Calculated properties

Calculations on perovskite ytterbium chromite with PBEsol+SOC (remark: 4f levels left out; 4f moments left out) yield a maximum atom-resolved spin moment of 2.730 μB and a maximum absolute local orbital moment of 0.029 μB. Experiment gives it an ordered moment of 2.8 μB (orthorhombic perovskite, for Cr, neutron diffraction).
Calculations on a neutral missing O atom (site 3 of 4) in copper pyroarsenate (C2/c) (simulation box of 44 atoms) with r2SCAN (remark: not the ground state) yield a maximum atom-resolved spin moment of 0.733 μB.
Calculations on a S substitutional on Cl in Br2ClHK4 (P2/m) (1 of 4 replaced) with r2SCAN (remark: doubtful: differences from other cells or methods may come from unequal k-meshes, smearings or other settings) yield a maximum atom-resolved spin moment of 0.839 μB.
With LDA, we obtain for Cd6Hg4SbSe11Zn2 (Cm) (remark: doubtful: the moment doesn't fit the electron count, so bands are partly filled on this k-mesh) a maximum atom-resolved spin moment of 0.221 μB.
With HSE06, we obtain for tetragonal double perovskite barium holmium tantalate a maximum atom-resolved spin moment of 3.939 μB.
Calculations on a 2D sheet of chromium palladium oxide CrPd2O6 (C2/m) (2L) with r2SCAN+rVV10 yield a maximum atom-resolved spin moment of 1.929 μB.
Calculations on a (001)-oriented copper(II) tantalate surface (P-1) (17.8 Å slab) with r2SCAN+D3(BJ)-ATM (remark: not the ground state) yield a maximum atom-resolved spin moment of 0.705 μB.
Calculations on an Ir substitutional on In in zinc-blende indium phosphide (F-43m) (1 of 16 replaced) with DD-RSH-CAM yield a maximum atom-resolved spin moment of 0.907 μB.
With PBEsol, we obtain for the (110) surface of Ti3VFe4 (P4/mmm) (8.2 Å film) (remark: doubtful) a maximum atom-resolved spin moment of 0.129 μB.
With r2SCAN, we obtain for a (110) film of Cs2NaTiBr6 (about 8 Å thick) a maximum atom-resolved spin moment of 0.899 μB.
Calculations on the (110) surface of EuCrO4 (I41/amd) (5.2 Å film) with PBEsol yield a maximum atom-resolved spin moment of 6.453 μB.
With LDA, we obtain for the cesium chromium telluride CsCrTe2 (C2/m) a maximum atom-resolved spin moment of 3.101 μB.
With HSEsol, we obtain for the gadolinium thallium selenide GdTlSe2 (R-3m) a maximum atom-resolved spin moment of 6.880 μB.
With PBEsol, we obtain for the (100) surface of Fe-Ga-Al compound Fe6Ga2Al (C2/m) (7.9 Å slab) a maximum atom-resolved spin moment of 2.921 μB.
With PBEsol, we obtain for the iron aluminum fluoride FeAlF6 (R-3) a maximum atom-resolved spin moment of 4.079 μB.
With r2SCAN, we obtain for the silver chromium titanium selenide Ag2Cr2TiSe6 (P-31m) a maximum atom-resolved spin moment of 3.055 μB.